Simulation summary

ordered Sr0.75Ca0.25O in #221 by DFT (r2SCAN) => net magnetic moment μ 0.00 μ_B/atom
Li3Al2(AsO4)3 in #230 by hybrid DFT (HSE06) => net magnetic moment μ 0.00 μ_B/atom